DFT results

With HISS, we obtain for model 2 of the a-SiO2/a-InGaZnO4 interface with a nearby O vacancy and added N (1.3 angstroms inside the InGaZnO4 (amorphous) from interface 2) (remark: one site in one model; a metastable level in HSE06; includes a wider rearrangement of the stack; the same calculation in HSE06 missed its lab check) a 0/-1 trap level above the valence band edge of amorphous InGaZnO4 of 2.40 eV.